Relaxed structures from a DFT study of the reaction O-AlMeCl* + H2 → O-AlHCl* + CH4 (co-reactant's ligand exchange; following O-H* + AlMe2Cl → O-AlMeCl* + CH4; the grafted Al is bonded to one O and one OH of the surface) on α-cristobalite SiO2(101) with 4.9 single silanols per nm²

They can include metastable forms, forms that only their symmetry keeps from distorting, and reference structures, such as a clean host or a free molecule. Many lattices were held, and may come from another functional. Learned potentials proposed many of the starting structures, and made any amorphous part.

A slab (1 Al, 1 C, 1 Cl, 20 H, 64 O and 32 Si atoms), relaxed in r2SCAN+rVV10 with the first 40 atoms held:
119
Lattice="12.8567 0 0 -2.0524 12.6918 0 0 0 25" pbc="T T F"
H 7.08 2.814 6
H 3.353 5.987 6
H -0.375 9.16 6
H 8.755 12.333 6
H 1.73 0.184 6.474
H 10.859 3.357 6.474
H 7.132 6.53 6.474
H 3.405 9.703 6.474
O 5.86 1.102 7.332
O 2.133 4.275 7.332
O 11.262 7.448 7.332
O 7.535 10.621 7.332
Si 6.589 2.542 7.355
Si 2.862 5.715 7.355
Si -0.866 8.888 7.355
Si 8.264 12.061 7.355
Si 2.254 0.295 7.843
O 9.267 0.518 7.774
Si 11.383 3.467 7.843
O 5.539 3.691 7.774
Si 7.656 6.64 7.843
O 1.812 6.864 7.774
Si 3.929 9.813 7.843
O 10.941 10.037 7.774
O 0 2.816 7.898
O 9.129 5.989 7.898
O 5.402 9.162 7.898
O 1.675 12.335 7.898
Si 5.232 0.017 8.345
O 2.383 1.84 8.29
Si 1.505 3.19 8.345
O 11.512 5.013 8.29
Si 10.634 6.363 8.345
O 7.785 8.186 8.29
Si 6.907 9.536 8.345
O 4.058 11.358 8.29
O 7.806 2.577 8.414
O 4.078 5.75 8.414
O 0.351 8.923 8.414
O 9.481 12.096 8.414
Si 9.106 1.719 8.856
O 10.407 2.674 8.868
Si 5.379 4.895 8.856
O 6.682 5.849 8.865
Si 1.65 8.064 8.85
O 2.953 9.021 8.865
Si 10.783 11.236 8.858
O -0.776 12.198 8.863
O 5.215 0.661 9.828
O 1.51 3.843 9.815
O 10.641 7.002 9.826
O 6.959 10.19 9.814
O 1.452 7.465 10.336
O 8.907 1.147 10.361
O 5.188 4.356 10.37
O 10.619 10.653 10.357
O 0.019 2.207 11.234
Si 0.813 3.62 11.248
O 5.445 8.524 11.171
Si 6.25 9.928 11.226
Si 4.516 0.455 11.27
O 9.181 5.349 11.255
Si 9.961 6.772 11.266
O 1.654 11.749 11.268
O 5.215 11.139 11.518
O 3.562 1.701 11.628
O -0.202 4.839 11.56
O 8.94 7.985 11.587
Si 9.368 1.356 11.903
Si 5.636 4.582 11.913
Si 1.904 7.721 11.87
Si 11.06 10.89 11.904
O 3.383 7.125 12.141
O 10.839 0.77 12.174
O 7.101 3.968 12.182
O 2.027 9.292 12.186
O -0.339 10.291 12.232
O -1.699 12.467 12.231
O 9.442 2.917 12.294
O 5.763 6.152 12.297
Si 4.924 7.526 12.348
O 5.717 0.439 12.374
Si 12.394 1.156 12.382
O 1.969 3.664 12.373
Si 8.655 4.323 12.405
O 11.114 6.811 12.401
O 7.371 9.959 12.388
Si 1.223 10.68 12.43
Si 4.979 12.262 12.645
Si -0.416 5.942 12.732
Si 8.71 9.107 12.737
O 8.313 0.52 12.833
Si 3.293 2.825 12.777
O 0.855 6.94 12.824
O 9.967 10.118 12.823
O 4.567 3.822 12.855
O -0.206 1.84 13.836
O 5.163 8.323 13.764
O 1.632 11.285 13.846
O 8.911 5.012 13.859
H 4.944 10.452 14.037
O 4.585 11.365 14.026
O -0.76 5.2 14.141
H 0.696 1.762 14.186
O 2.888 2.167 14.195
H 9.822 4.969 14.185
H 6.043 8.205 14.156
O 8.348 8.388 14.153
H -0.342 4.349 14.317
H 8.743 7.528 14.337
H 3.545 1.669 14.717
Al 2.905 11.372 15.019
H -0.629 12.031 15.138
H -1.271 12.19 15.485
H 3.184 8.93 15.721
Cl 5.06 0.666 15.845
C 3.136 9.893 16.24
H 4.049 9.986 16.838
H 2.301 9.834 16.946

A slab (1 Al, 1 C, 1 Cl, 20 H, 64 O and 32 Si atoms), relaxed in r2SCAN+rVV10 with the first 40 atoms held:
119
Lattice="12.8567 0 0 -2.0524 12.6918 0 0 0 25" pbc="T T F"
H 7.08 2.814 6
H 3.353 5.987 6
H -0.375 9.16 6
H 8.755 12.333 6
H 1.73 0.184 6.474
H 10.859 3.357 6.474
H 7.132 6.53 6.474
H 3.405 9.703 6.474
O 5.86 1.102 7.332
O 2.133 4.275 7.332
O 11.262 7.448 7.332
O 7.535 10.621 7.332
Si 6.589 2.542 7.355
Si 2.862 5.715 7.355
Si -0.866 8.888 7.355
Si 8.264 12.061 7.355
Si 2.254 0.295 7.843
O 9.267 0.518 7.774
Si 11.383 3.467 7.843
O 5.539 3.691 7.774
Si 7.656 6.64 7.843
O 1.812 6.864 7.774
Si 3.929 9.813 7.843
O 10.941 10.037 7.774
O 0 2.816 7.898
O 9.129 5.989 7.898
O 5.402 9.162 7.898
O 1.675 12.335 7.898
Si 5.232 0.017 8.345
O 2.383 1.84 8.29
Si 1.505 3.19 8.345
O 11.512 5.013 8.29
Si 10.634 6.363 8.345
O 7.785 8.186 8.29
Si 6.907 9.536 8.345
O 4.058 11.358 8.29
O 7.806 2.577 8.414
O 4.078 5.75 8.414
O 0.351 8.923 8.414
O 9.481 12.096 8.414
Si 9.108 1.721 8.851
O 10.408 2.677 8.867
Si 5.378 4.892 8.853
O 6.68 5.849 8.864
Si 1.65 8.062 8.851
O 2.952 9.021 8.865
Si 10.785 11.236 8.859
O -0.776 12.2 8.863
O 5.215 0.674 9.821
O 1.51 3.854 9.81
O 10.654 7.016 9.818
O 6.917 10.179 9.827
O 5.194 4.306 10.347
O 1.452 7.448 10.33
O 8.93 1.152 10.359
O 10.632 10.655 10.361
O 0.045 2.218 11.246
Si 0.824 3.64 11.249
O 9.158 5.391 11.231
Si 4.512 0.47 11.259
Si 9.962 6.799 11.253
O 5.424 8.561 11.262
Si 6.243 9.953 11.271
O 1.676 11.751 11.261
O 3.537 1.7 11.616
O -0.201 4.849 11.562
O 8.957 8.026 11.564
O 5.241 11.19 11.594
Si 9.411 1.404 11.887
Si 5.656 4.552 11.882
Si 1.92 7.704 11.861
Si 11.087 10.895 11.904
O 3.386 7.082 12.128
O 10.866 0.79 12.186
O 9.508 2.971 12.242
O 7.125 3.938 12.155
O 5.787 6.127 12.209
O 2.05 9.279 12.152
O -0.31 10.298 12.233
O -1.673 12.473 12.229
O 5.713 0.49 12.362
Si 12.426 1.164 12.391
O 1.988 3.698 12.365
Si 8.667 4.345 12.376
O 11.108 6.82 12.395
Si 4.925 7.482 12.378
O 7.399 9.985 12.402
Si 1.259 10.667 12.415
Si -0.419 5.957 12.729
Si 8.735 9.125 12.736
Si 5 12.364 12.662
O 8.336 0.621 12.836
Si 3.297 2.834 12.764
O 4.595 3.8 12.842
O 0.853 6.951 12.821
O 9.994 10.135 12.833
O 8.914 5.026 13.835
O 1.697 11.263 13.829
O -0.17 1.828 13.852
O 5.142 8.119 13.856
O -0.773 5.224 14.14
O 8.404 8.379 14.146
O 4.623 11.644 14.137
H 0.75 1.811 14.167
O 2.875 2.185 14.181
H 9.823 4.98 14.166
H 6.042 8.079 14.205
H 8.775 7.499 14.285
H -0.32 4.4 14.35
H 5.348 11.195 14.607
H 3.507 1.68 14.726
H 7.509 11.601 14.754
Al 2.92 11.41 15.032
H 6.691 10.218 15.569
C 7.244 11.152 15.713
Cl 4.813 0.614 16.035
H 3.255 10.196 15.97
H 8.161 10.896 16.242
H 6.664 11.854 16.314

A slab (1 Al, 1 C, 1 Cl, 20 H, 64 O and 32 Si atoms), relaxed in r2SCAN+rVV10 with the first 40 atoms held:
119
Lattice="12.8567 0 0 -2.0524 12.6918 0 0 0 25" pbc="T T F"
H 7.08 2.814 6
H 3.353 5.987 6
H -0.375 9.16 6
H 8.755 12.333 6
H 1.73 0.184 6.474
H 10.859 3.357 6.474
H 7.132 6.53 6.474
H 3.405 9.703 6.474
O 5.86 1.102 7.332
O 2.133 4.275 7.332
O 11.262 7.448 7.332
O 7.535 10.621 7.332
Si 6.589 2.542 7.355
Si 2.862 5.715 7.355
Si -0.866 8.888 7.355
Si 8.264 12.061 7.355
Si 2.254 0.295 7.843
O 9.267 0.518 7.774
Si 11.383 3.467 7.843
O 5.539 3.691 7.774
Si 7.656 6.64 7.843
O 1.812 6.864 7.774
Si 3.929 9.813 7.843
O 10.941 10.037 7.774
O 0 2.816 7.898
O 9.129 5.989 7.898
O 5.402 9.162 7.898
O 1.675 12.335 7.898
Si 5.232 0.017 8.345
O 2.383 1.84 8.29
Si 1.505 3.19 8.345
O 11.512 5.013 8.29
Si 10.634 6.363 8.345
O 7.785 8.186 8.29
Si 6.907 9.536 8.345
O 4.058 11.358 8.29
O 7.806 2.577 8.414
O 4.078 5.75 8.414
O 0.351 8.923 8.414
O 9.481 12.096 8.414
Si 9.105 1.718 8.858
O 10.407 2.673 8.867
Si 5.379 4.895 8.857
O 6.682 5.849 8.864
Si 1.65 8.064 8.85
O 2.954 9.021 8.865
Si 10.783 11.237 8.856
O -0.776 12.198 8.863
O 5.216 0.664 9.827
O 1.509 3.844 9.815
O 10.641 7.004 9.825
O 6.96 10.191 9.813
O 1.453 7.464 10.335
O 8.911 1.142 10.362
O 5.19 4.354 10.369
O 10.614 10.653 10.354
O 0.031 2.202 11.24
O 5.457 8.52 11.173
Si 6.256 9.926 11.228
Si 4.52 0.452 11.269
Si 0.819 3.619 11.251
O 9.189 5.347 11.26
Si 9.966 6.771 11.268
O 1.662 11.744 11.259
O 5.218 11.134 11.522
O 3.561 1.693 11.631
O -0.199 4.834 11.568
O 8.945 7.983 11.594
Si 9.375 1.352 11.904
Si 5.643 4.576 11.912
Si 1.913 7.718 11.867
Si 11.066 10.886 11.897
O 3.392 7.121 12.132
O 10.847 0.765 12.175
O 7.109 3.964 12.178
O 2.036 9.289 12.185
O -0.333 10.278 12.213
O -1.688 12.461 12.235
O 9.451 2.913 12.293
O 5.77 6.145 12.299
Si 4.932 7.52 12.347
O 5.723 0.438 12.371
Si 12.402 1.149 12.384
O 1.978 3.667 12.372
Si 8.662 4.318 12.407
O 11.124 6.814 12.397
O 7.381 9.961 12.388
Si 1.226 10.676 12.422
Si 4.983 12.26 12.646
Si -0.409 5.944 12.736
Si 8.718 9.109 12.741
O 8.32 0.516 12.834
Si 3.298 2.822 12.777
O 0.867 6.935 12.822
O 9.979 10.115 12.824
O 4.576 3.814 12.854
O -0.197 1.825 13.842
O 5.167 8.317 13.765
O 1.623 11.288 13.837
O 8.916 5.002 13.862
H 4.943 10.458 14.047
O 4.581 11.369 14.028
O -0.756 5.21 14.147
H 0.716 1.788 14.17
O 2.887 2.172 14.197
H 9.826 4.961 14.191
H 6.042 8.194 14.164
O 8.354 8.402 14.161
H -0.337 4.361 14.331
H 8.792 7.571 14.38
H -1.05 8.759 14.594
H 3.54 1.666 14.719
Al 2.891 11.366 15.014
H -0.879 8.383 15.215
H 3.139 8.912 15.686
Cl 5.043 0.653 15.855
C 3.114 9.869 16.217
H 4.031 9.939 16.813
H 2.282 9.82 16.927

A slab (1 Al, 1 C, 1 Cl, 20 H, 64 O and 32 Si atoms), relaxed in r2SCAN+rVV10 with the first 40 atoms held:
119
Lattice="12.8567 0 0 -2.0524 12.6918 0 0 0 25" pbc="T T F"
H 7.08 2.814 6
H 3.353 5.987 6
H -0.375 9.16 6
H 8.755 12.333 6
H 1.73 0.184 6.474
H 10.859 3.357 6.474
H 7.132 6.53 6.474
H 3.405 9.703 6.474
O 5.86 1.102 7.332
O 2.133 4.275 7.332
O 11.262 7.448 7.332
O 7.535 10.621 7.332
Si 6.589 2.542 7.355
Si 2.862 5.715 7.355
Si -0.866 8.888 7.355
Si 8.264 12.061 7.355
Si 2.254 0.295 7.843
O 9.267 0.518 7.774
Si 11.383 3.467 7.843
O 5.539 3.691 7.774
Si 7.656 6.64 7.843
O 1.812 6.864 7.774
Si 3.929 9.813 7.843
O 10.941 10.037 7.774
O 0 2.816 7.898
O 9.129 5.989 7.898
O 5.402 9.162 7.898
O 1.675 12.335 7.898
Si 5.232 0.017 8.345
O 2.383 1.84 8.29
Si 1.505 3.19 8.345
O 11.512 5.013 8.29
Si 10.634 6.363 8.345
O 7.785 8.186 8.29
Si 6.907 9.536 8.345
O 4.058 11.358 8.29
O 7.806 2.577 8.414
O 4.078 5.75 8.414
O 0.351 8.923 8.414
O 9.481 12.096 8.414
Si 9.105 1.719 8.856
O 10.407 2.674 8.867
Si 5.379 4.895 8.856
O 6.682 5.849 8.865
Si 1.65 8.064 8.85
O 2.953 9.021 8.865
Si 10.783 11.236 8.858
O -0.776 12.198 8.863
O 5.215 0.663 9.828
O 1.51 3.844 9.815
O 10.643 7.004 9.825
O 6.959 10.191 9.813
O 1.453 7.463 10.336
O 8.907 1.148 10.362
O 5.19 4.355 10.369
O 10.618 10.652 10.357
O 0.021 2.209 11.237
Si 0.815 3.623 11.249
O 5.445 8.528 11.173
Si 6.251 9.931 11.226
Si 4.516 0.456 11.269
O 9.182 5.352 11.255
Si 9.962 6.774 11.265
O 1.655 11.75 11.265
O 5.218 11.143 11.518
O 3.561 1.702 11.628
O -0.2 4.842 11.56
O 8.941 7.988 11.584
Si 9.37 1.359 11.903
Si 5.638 4.582 11.912
Si 1.907 7.721 11.869
Si 11.061 10.889 11.904
O 3.385 7.125 12.141
O 10.841 0.772 12.174
O 7.103 3.97 12.182
O 2.03 9.293 12.182
O -0.338 10.29 12.23
O -1.698 12.467 12.229
O 9.445 2.921 12.293
O 5.765 6.153 12.294
Si 4.926 7.527 12.348
O 5.718 0.441 12.373
Si 12.396 1.156 12.383
O 1.97 3.667 12.374
Si 8.656 4.326 12.405
O 11.116 6.814 12.4
O 7.374 9.962 12.388
Si 1.224 10.68 12.427
Si 4.981 12.266 12.644
Si -0.415 5.945 12.732
Si 8.711 9.108 12.737
O 8.314 0.525 12.834
Si 3.294 2.827 12.776
O 0.856 6.942 12.824
O 9.969 10.117 12.825
O 4.569 3.823 12.854
O -0.206 1.836 13.839
O 5.166 8.321 13.766
O 1.632 11.285 13.844
O 8.914 5.015 13.858
H 4.95 10.459 14.041
O 4.587 11.37 14.025
O -0.762 5.206 14.141
O 8.345 8.385 14.149
H 0.699 1.768 14.184
O 2.89 2.171 14.195
H 9.824 4.969 14.187
H 6.045 8.202 14.157
H -0.337 4.359 14.325
H 8.744 7.526 14.335
H 3.547 1.672 14.717
Al 2.905 11.374 15.016
H -0.628 11.998 15.088
H -1.296 12.073 15.411
H 3.187 8.932 15.725
Cl 5.058 0.667 15.843
C 3.136 9.897 16.24
H 4.044 9.995 16.843
H 2.297 9.84 16.942

A slab (1 Al, 1 C, 1 Cl, 20 H, 64 O and 32 Si atoms), relaxed in r2SCAN+rVV10 with the first 40 atoms held:
119
Lattice="12.8567 0 0 -2.0524 12.6918 0 0 0 25" pbc="T T F"
H 7.08 2.814 6
H 3.353 5.987 6
H -0.375 9.16 6
H 8.755 12.333 6
H 1.73 0.184 6.474
H 10.859 3.357 6.474
H 7.132 6.53 6.474
H 3.405 9.703 6.474
O 5.86 1.102 7.332
O 2.133 4.275 7.332
O 11.262 7.448 7.332
O 7.535 10.621 7.332
Si 6.589 2.542 7.355
Si 2.862 5.715 7.355
Si -0.866 8.888 7.355
Si 8.264 12.061 7.355
Si 2.254 0.295 7.843
O 9.267 0.518 7.774
Si 11.383 3.467 7.843
O 5.539 3.691 7.774
Si 7.656 6.64 7.843
O 1.812 6.864 7.774
Si 3.929 9.813 7.843
O 10.941 10.037 7.774
O 0 2.816 7.898
O 9.129 5.989 7.898
O 5.402 9.162 7.898
O 1.675 12.335 7.898
Si 5.232 0.017 8.345
O 2.383 1.84 8.29
Si 1.505 3.19 8.345
O 11.512 5.013 8.29
Si 10.634 6.363 8.345
O 7.785 8.186 8.29
Si 6.907 9.536 8.345
O 4.058 11.358 8.29
O 7.806 2.577 8.414
O 4.078 5.75 8.414
O 0.351 8.923 8.414
O 9.481 12.096 8.414
Si 9.106 1.718 8.857
O 10.407 2.674 8.868
Si 5.379 4.895 8.856
O 6.682 5.849 8.865
Si 1.651 8.064 8.85
O 2.954 9.021 8.865
Si 10.783 11.237 8.855
O -0.776 12.198 8.864
O 5.218 0.665 9.827
O 1.506 3.841 9.817
O 10.639 7.003 9.826
O 6.959 10.194 9.812
O 1.46 7.466 10.337
O 8.913 1.142 10.362
O 5.19 4.354 10.369
O 10.613 10.65 10.352
O 5.462 8.519 11.172
Si 6.257 9.927 11.226
Si 4.519 0.455 11.267
O 0.029 2.208 11.255
Si 0.82 3.624 11.257
O 9.194 5.345 11.264
Si 9.967 6.771 11.27
O 1.656 11.75 11.255
O 5.215 11.131 11.523
O 3.564 1.7 11.63
O -0.192 4.845 11.574
O 8.944 7.981 11.596
Si 9.376 1.349 11.904
Si 5.647 4.577 11.911
Si 1.919 7.726 11.868
Si 11.067 10.884 11.894
O 3.397 7.127 12.14
O 10.847 0.761 12.18
O 7.111 3.961 12.172
O 2.043 9.298 12.18
O -0.331 10.277 12.207
O -1.688 12.459 12.226
O 9.451 2.909 12.294
O 5.775 6.146 12.296
Si 4.939 7.522 12.349
O 5.72 0.437 12.371
Si 12.403 1.146 12.392
O 1.983 3.672 12.374
Si 8.663 4.315 12.408
O 11.125 6.817 12.399
O 7.383 9.965 12.384
Si 1.226 10.68 12.417
Si 4.981 12.259 12.645
Si -0.404 5.955 12.74
Si 8.718 9.111 12.74
O 8.318 0.513 12.832
Si 3.302 2.826 12.777
O 0.87 6.949 12.824
O 9.982 10.113 12.822
O 4.581 3.816 12.856
O 5.181 8.316 13.767
O 1.619 11.293 13.833
O -0.198 1.798 13.858
O 8.911 4.995 13.866
O 4.578 11.37 14.03
H 4.944 10.461 14.052
H 0.717 1.771 14.179
O 2.894 2.174 14.197
H 9.82 4.957 14.199
O -0.752 5.232 14.156
H 6.064 8.203 14.153
O 8.344 8.41 14.161
H -0.291 4.416 14.381
H 8.799 7.594 14.398
H -1.015 8.728 14.57
H 3.546 1.669 14.719
Al 2.885 11.367 15.011
H -0.883 8.396 15.225
H 3.155 8.914 15.663
Cl 5.036 0.65 15.864
C 3.103 9.864 16.205
H 4.004 9.941 16.823
H 2.253 9.792 16.892

A slab (1 Al, 1 C, 1 Cl, 20 H, 64 O and 32 Si atoms), relaxed in r2SCAN+rVV10 with the first 40 atoms held:
119
Lattice="12.8567 0 0 -2.0524 12.6918 0 0 0 25" pbc="T T F"
H 7.08 2.814 6
H 3.353 5.987 6
H -0.375 9.16 6
H 8.755 12.333 6
H 1.73 0.184 6.474
H 10.859 3.357 6.474
H 7.132 6.53 6.474
H 3.405 9.703 6.474
O 5.86 1.102 7.332
O 2.133 4.275 7.332
O 11.262 7.448 7.332
O 7.535 10.621 7.332
Si 6.589 2.542 7.355
Si 2.862 5.715 7.355
Si -0.866 8.888 7.355
Si 8.264 12.061 7.355
Si 2.254 0.294 7.843
O 9.266 0.518 7.774
Si 11.383 3.467 7.843
O 5.539 3.691 7.774
Si 7.656 6.64 7.843
O 1.812 6.864 7.774
Si 3.929 9.813 7.843
O 10.942 10.037 7.774
O 0 2.816 7.898
O 9.129 5.989 7.898
O 5.402 9.162 7.898
O 1.675 12.335 7.898
Si 5.232 0.017 8.345
O 2.383 1.84 8.29
Si 1.505 3.19 8.345
O 11.512 5.013 8.29
Si 10.634 6.363 8.345
O 7.785 8.186 8.29
Si 6.907 9.536 8.345
O 4.058 11.358 8.29
O 7.806 2.577 8.414
O 4.078 5.75 8.414
O 0.351 8.923 8.414
O 9.48 12.096 8.414
Si 9.107 1.72 8.854
O 10.408 2.676 8.867
Si 5.378 4.892 8.854
O 6.68 5.85 8.865
Si 1.651 8.064 8.851
O 2.953 9.022 8.865
Si 10.785 11.237 8.856
O -0.776 12.2 8.863
O 5.218 0.671 9.824
O 1.509 3.858 9.808
O 10.645 7.01 9.823
O 6.931 10.183 9.823
O 1.459 7.461 10.336
O 8.925 1.144 10.358
O 5.193 4.316 10.353
O 10.628 10.652 10.355
O 0.029 2.232 11.242
Si 0.818 3.649 11.245
O 5.427 8.557 11.237
Si 4.515 0.472 11.263
O 9.154 5.393 11.255
Si 9.957 6.801 11.262
Si 6.241 9.952 11.256
O 1.67 11.759 11.263
O 3.546 1.709 11.616
O -0.198 4.867 11.556
O 8.955 8.031 11.573
O 5.231 11.183 11.566
Si 9.4 1.39 11.89
Si 5.649 4.558 11.89
Si 1.918 7.723 11.868
Si 11.083 10.905 11.896
O 3.384 7.107 12.148
O 10.861 0.787 12.184
O 9.49 2.957 12.243
O 7.114 3.945 12.17
O 5.779 6.134 12.223
O 2.046 9.297 12.167
O -0.318 10.301 12.229
O -1.672 12.485 12.207
O 5.715 0.481 12.371
Si 12.419 1.17 12.384
O 1.981 3.701 12.361
Si 8.661 4.336 12.391
O 11.107 6.829 12.401
Si 4.929 7.496 12.37
O 7.384 9.989 12.403
Si 1.247 10.684 12.423
Si -0.418 5.968 12.73
Si 8.73 9.143 12.733
Si 4.994 12.338 12.657
O 8.33 0.594 12.834
Si 3.29 2.839 12.763
O 4.582 3.812 12.847
O 0.851 6.967 12.825
O 9.987 10.152 12.826
O -0.17 1.825 13.847
O 5.172 8.169 13.834
O 1.665 11.286 13.837
O 8.912 4.996 13.858
O -0.767 5.231 14.139
O 4.609 11.552 14.1
H 0.752 1.81 14.155
O 2.86 2.186 14.177
H 9.824 4.954 14.181
H 6.068 8.086 14.19
O 8.384 8.42 14.152
H -0.304 4.414 14.356
H 8.843 7.602 14.373
H 5.22 10.858 14.4
H 3.501 1.685 14.719
Al 2.901 11.42 15.037
H 6.922 10.159 15.455
H 3.442 9.015 15.728
Cl 4.903 0.687 15.935
H 6.483 10.492 15.96
C 3.2 9.946 16.251
H 2.298 9.757 16.842
H 4.004 10.142 16.968

A slab (1 Al, 1 Cl, 16 H, 64 O and 32 Si atoms), relaxed in r2SCAN+rVV10 with the first 40 atoms held:
114
Lattice="12.8567 0 0 -2.0524 12.6918 0 0 0 25" pbc="T T F"
H 7.08 2.814 6
H 3.353 5.987 6
H -0.375 9.16 6
H 8.755 12.333 6
H 1.73 0.184 6.474
H 10.859 3.357 6.474
H 7.132 6.53 6.474
H 3.405 9.703 6.474
O 5.86 1.102 7.332
O 2.133 4.275 7.332
O 11.262 7.448 7.332
O 7.535 10.621 7.332
Si 6.589 2.542 7.355
Si 2.862 5.715 7.355
Si -0.866 8.888 7.355
Si 8.264 12.061 7.355
Si 2.254 0.295 7.843
O 9.267 0.518 7.774
Si 11.383 3.467 7.843
O 5.539 3.691 7.774
Si 7.656 6.64 7.843
O 1.812 6.864 7.774
Si 3.929 9.813 7.843
O 10.941 10.037 7.774
O 0 2.816 7.898
O 9.129 5.989 7.898
O 5.402 9.162 7.898
O 1.675 12.335 7.898
Si 5.232 0.017 8.345
O 2.383 1.84 8.29
Si 1.505 3.19 8.345
O 11.512 5.013 8.29
Si 10.634 6.363 8.345
O 7.785 8.186 8.29
Si 6.907 9.536 8.345
O 4.058 11.358 8.29
O 7.806 2.577 8.414
O 4.078 5.75 8.414
O 0.351 8.923 8.414
O 9.481 12.096 8.414
Si 9.106 1.719 8.857
O 10.408 2.674 8.867
Si 5.379 4.895 8.857
O 6.683 5.849 8.864
Si 1.65 8.063 8.85
O 2.953 9.02 8.865
Si 10.783 11.237 8.858
O -0.776 12.197 8.863
O 5.216 0.66 9.829
O 1.51 3.843 9.815
O 10.645 7.004 9.824
O 6.961 10.191 9.813
O 1.449 7.46 10.333
O 8.91 1.15 10.364
O 5.189 4.36 10.372
O 10.613 10.656 10.358
O 0.033 2.197 11.237
Si 0.816 3.618 11.249
O 9.188 5.345 11.249
O 5.448 8.522 11.167
Si 6.254 9.925 11.226
Si 4.517 0.453 11.27
Si 9.964 6.77 11.263
O 1.651 11.75 11.267
O 5.219 11.136 11.518
O 3.565 1.701 11.631
O -0.204 4.831 11.562
O 8.939 7.979 11.583
Si 9.37 1.359 11.908
Si 5.638 4.587 11.916
Si 1.904 7.716 11.866
Si 11.056 10.884 11.905
O 3.384 7.122 12.131
O 10.843 0.775 12.18
O 7.104 3.975 12.182
O 2.026 9.289 12.175
O -0.341 10.283 12.221
O -1.701 12.459 12.247
O 9.44 2.918 12.303
O 5.763 6.155 12.305
Si 4.922 7.529 12.347
O 5.718 0.433 12.375
Si 12.399 1.153 12.388
O 1.974 3.668 12.371
Si 8.658 4.328 12.405
O 11.117 6.811 12.397
O 7.375 9.955 12.388
Si 1.218 10.674 12.424
Si 4.983 12.258 12.643
Si -0.416 5.938 12.732
Si 8.711 9.097 12.739
O 8.316 0.518 12.834
Si 3.296 2.828 12.776
O 0.856 6.935 12.821
O 9.968 10.109 12.825
O 4.571 3.822 12.857
O -0.198 1.839 13.841
O 5.151 8.338 13.759
O 1.625 11.274 13.842
O 8.914 5.028 13.853
H 4.933 10.443 14.036
O 4.582 11.36 14.024
O -0.766 5.2 14.14
H 0.715 1.802 14.17
O 2.886 2.172 14.194
H 9.824 4.984 14.185
H 6.022 8.213 14.167
O 8.351 8.371 14.15
H -0.356 4.345 14.319
H 8.723 7.495 14.315
H 3.538 1.672 14.719
Al 2.901 11.38 15.001
Cl 5.048 0.651 15.859
H 3.117 10.166 15.97

A slab (1 Al, 1 Cl, 16 H, 64 O and 32 Si atoms), relaxed in r2SCAN+rVV10 with the first 40 atoms held:
114
Lattice="12.8567 0 0 -2.0524 12.6918 0 0 0 25" pbc="T T F"
H 7.08 2.814 6
H 3.353 5.987 6
H -0.375 9.16 6
H 8.755 12.333 6
H 1.73 0.184 6.474
H 10.859 3.357 6.474
H 7.132 6.53 6.474
H 3.405 9.703 6.474
O 5.86 1.102 7.332
O 2.133 4.275 7.332
O 11.262 7.448 7.332
O 7.535 10.621 7.332
Si 6.589 2.542 7.355
Si 2.862 5.715 7.355
Si -0.866 8.888 7.355
Si 8.264 12.061 7.355
Si 2.254 0.295 7.843
O 9.267 0.518 7.774
Si 11.383 3.467 7.843
O 5.539 3.691 7.774
Si 7.656 6.64 7.843
O 1.812 6.864 7.774
Si 3.929 9.813 7.843
O 10.941 10.037 7.774
O 0 2.816 7.898
O 9.129 5.989 7.898
O 5.402 9.162 7.898
O 1.675 12.335 7.898
Si 5.232 0.017 8.345
O 2.383 1.84 8.29
Si 1.505 3.19 8.345
O 11.512 5.013 8.29
Si 10.634 6.363 8.345
O 7.785 8.186 8.29
Si 6.907 9.536 8.345
O 4.058 11.358 8.29
O 7.806 2.577 8.414
O 4.078 5.75 8.414
O 0.351 8.923 8.414
O 9.481 12.096 8.414
Si 1.644 8.063 8.845
Si 9.106 1.719 8.857
O 10.408 2.673 8.867
Si 5.378 4.896 8.859
O 6.683 5.848 8.865
O 2.954 9.013 8.868
Si 10.785 11.238 8.856
O -0.774 12.199 8.862
O 5.227 0.659 9.83
O 1.528 3.845 9.814
O 10.646 7.007 9.823
O 6.973 10.155 9.831
O 1.39 7.45 10.315
O 8.914 1.154 10.366
O 5.183 4.377 10.381
O 10.628 10.66 10.355
O 0.059 2.176 11.21
Si 0.839 3.596 11.245
O 9.201 5.337 11.241
O 5.473 8.505 11.233
Si 4.548 0.419 11.274
Si 9.978 6.764 11.267
Si 6.304 9.895 11.265
O 1.717 11.696 11.255
O 5.274 11.118 11.545
O -0.19 4.797 11.567
O 8.957 7.968 11.608
O 3.571 1.642 11.652
Si 1.888 7.665 11.835
Si 9.393 1.364 11.904
Si 5.635 4.574 11.927
Si 11.09 10.887 11.897
O 3.363 7.019 12.003
O 10.867 0.775 12.159
O 7.11 3.974 12.163
O 2.049 9.228 12.177
O -0.306 10.274 12.195
O -1.66 12.461 12.246
O 9.456 2.922 12.308
Si 4.864 7.494 12.34
O 5.753 0.414 12.374
Si 12.424 1.146 12.372
O 1.995 3.629 12.371
Si 8.662 4.327 12.397
O 5.728 6.132 12.38
O 11.141 6.784 12.39
O 7.415 9.909 12.433
Si 1.259 10.628 12.408
Si 5.027 12.254 12.65
Si -0.409 5.9 12.737
O 8.349 0.525 12.841
Si 3.309 2.782 12.784
O 0.871 6.891 12.828
Si 8.778 9.08 12.785
O 10.001 10.133 12.82
O 4.589 3.77 12.859
O 4.954 8.366 13.729
O -0.185 1.853 13.819
O 8.886 5.038 13.846
O 1.672 11.224 13.829
O 4.639 11.371 14.044
O -0.756 5.156 14.142
H 5.023 10.468 14.061
H 0.72 1.798 14.166
O 2.899 2.142 14.21
H 9.793 5.034 14.187
O 8.634 8.377 14.23
H -0.408 4.265 14.276
H 8.559 7.417 14.262
H 4.611 7.986 14.545
H 3.538 1.62 14.728
Al 2.949 11.313 14.984
Cl 5.007 0.539 15.932
H 3.205 10.042 15.88
